Computed values

Crystal	Space group	Case	Method	Remark	Result
monoclinic HfO2	P21/c, #14	complex of hafnium-site scandium and hafnium-site strontium (ScHf–SrHf)	hybrid DFT (HSE06)	the host may rearrange around Sc_Hf–Sr_Hf(0); shallow levels aren't counted	maximum stable defect charge q 0 e
wurtzite GaN	P63mc	As on N's site next to As on N's site	hybrid DFT (HSE06)	shallow levels aren't counted	maximum stable defect charge q 2 e; minimum stable defect charge q 0 e